First-principles data

r2SCAN predicts that K2CdSnO4 (C2) has a density of 4.34 g/cm³ and an energy above competing phases of 44 meV/atom.